Simulation summary

rev-vdW-DF2 gives orthorhombic InB7N8 (space group Amm2) (at 2 GPa) a volume of 9 Å³/atom.